First-principles data

HSE run on Ni5Al (P-62m), (10-10) surface, 14.9 Å film finished: computed bandgap energy = 0.00 eV
HSE run on monoclinic GeSi2 (P2_1/m, monoclinic), (100) face, H-capped slab of thickness 11.0 Å finished: computed bandgap energy = 1.78 eV
HSE run on BaSr4Ca (Amm2) finished: computed bandgap energy = 0.00 eV
r²SCAN run on tetragonal ZnCu2CaBa2O6 (P4/mmm, tetragonal), (101) face, d_slab = 3.7 Å finished: computed bandgap energy = 0.00 eV
r²SCAN run on rhombohedral Ag3K3Sb2 (R-3m, rhombohedral) finished: computed bandgap energy = 1.46 eV
GGA-PBEsol run on monoclinic GeSi5 (P2/c, monoclinic), (010) face, H-capped slab of thickness 10.9 Å finished: computed bandgap energy = 1.09 eV
GAM run on monoclinic Cu4Sr4Si7Ge (Cm, monoclinic) finished: computed bandgap energy = 0.00 eV
LDA run on monoclinic AlAg2Y3 (C2/m, monoclinic) finished: computed bandgap energy = 0.00 eV
MS-B86bl run on cubic InAg2Mg (Fm-3m, cubic) finished: computed bandgap energy = 0.00 eV
HSE12 run on tetragonal SnTiZr (P4/nmm, tetragonal), (101) face, d_slab = 10.6 Å finished: computed bandgap energy = 0.00 eV
vdW-DF run on Ni2SnSb (P-6m2), (11-20) surface, 3.9 Å film finished: computed bandgap energy = 0.00 eV
HSE run on monoclinic GaZn2Ag8 (C2/m, monoclinic), (001) face, d_slab = 12.2 Å finished: computed bandgap energy = 0.00 eV
HISS run on Pt5NiGeSi2 (I-4m2) finished: computed bandgap energy = 0.00 eV
PBEsol+DMFT run on trigonal AgCo2 (P-3m1, trigonal) finished: computed bandgap energy = 0.00 eV
HSE run on tetragonal Cr4V5 (I4/mmm, tetragonal), (110) face, d_slab = 12.3 Å finished: computed bandgap energy = 0.00 eV
LDA run on TiPdNiSn (F-43m) finished: computed bandgap energy = 0.00 eV
HSEsol run on tetragonal Rb2SiH5F (I4mm, tetragonal) finished: computed bandgap energy = 3.65 eV
GGA-PBEsol run on tetragonal GaAuMg2Sr (I4mm, tetragonal) finished: computed bandgap energy = 0.00 eV
HSE run on Po (R-3m), (10-11) surface, 13.1 Å film finished: computed bandgap energy = 0.00 eV [expt.: bulk Po (β, simple rhombohedral, R-3m): band gap 0 eV (metallic, no gap)]
HISS run on cubic In2Ni6C (Fm-3m, cubic), (111) face, d_slab = 17.3 Å finished: computed bandgap energy = 0.00 eV
r²SCAN run on TiNb2Ru3 (P-3m1), (10-10) surface, 3.8 Å film finished: computed bandgap energy = 0.00 eV
LDA run on In2SbSe (P4/mmm), (110) surface, 5.9 Å film finished: computed bandgap energy = 0.00 eV
GGA-PBEsol run on Pt4Pd5Ge4 (I4/m), (101) surface, 3.7 Å film finished: computed bandgap energy = 0.00 eV
HISS run on cubic In2Pd (Fm-3m, cubic), (111) face, d_slab = 11.0 Å finished: computed bandgap energy = 0.00 eV
GGA-PBEsol run on monoclinic In6P2As3Sb (P2/m, monoclinic) finished: computed bandgap energy = 0.00 eV
HSE run on IrPt (P4/nmm), (100) surface, 6.8 Å film finished: computed bandgap energy = 0.00 eV
HISS run on monoclinic RuSc2GeSi (C2/m, monoclinic) finished: computed bandgap energy = 0.00 eV
evGW@r²SCAN run on monoclinic Sb2Te3Se2 (Cm, monoclinic) (remark: doubtful) finished: computed bandgap energy = 0.50 eV
HSE12s+SOC run on ScZrTiNbC4 (Imma) finished: computed bandgap energy = 0.00 eV
MGGAC run on RuSbP (Pmn21) finished: computed bandgap energy = 0.36 eV
HSE run on Hf5NbRh4 (P4/mmm), (110) surface, 4.7 Å film finished: computed bandgap energy = 0.00 eV
HSE run on LaPSe (Pnma) finished: computed bandgap energy = 0.38 eV